Crystal	Symmetry	Case	Theory	Remark	Result
SnMoTi2	Cmcm	-	PET-OMat-S (machine-learned potential)	-	lowest optical phonon frequency at Γ (imaginary shown as negative) 96.22 cm⁻¹
SnSi7	Cm	+1.6% biaxial strain in the (001) plane	GFN1-xTB (tight binding)	-	strain energy per atom 5.002 meV/atom; average in-plane stress (σxx + σyy)/2 (tensile > 0) 2.143 GPa
Al4HgZn3Sr2	Amm2	-	DFT (PBEsol)	-	incompressibility 63 GPa
AlGa3NAs3	Pm	+1% biaxial strain parallel to (001)	MACE-MPA-0+D3(BJ) (machine-learned potential)	without LO-TO splitting	maximum zone-center phonon frequency (no LO-TO splitting) 433 cm⁻¹